Formula, Space group, Case, Functional, Remark, "Relative formation energy of Cl (most stable site = 0) under extreme Ta-rich conditions, at which a native defect forms at no energy cost [eV]", "Relative formation energy of Cl (most stable site = 0) under extreme Si-rich conditions, at which a native defect forms at no energy cost [eV]", "Formation energy above that of the most favorable Cl site, for chemical potentials at the middle of their allowed range [eV]"
ditantalum silicide, I4/mcm, off-center Cl on the Ta site, PBEsol, not checked against measurements, 3.09, 0.00, 0.19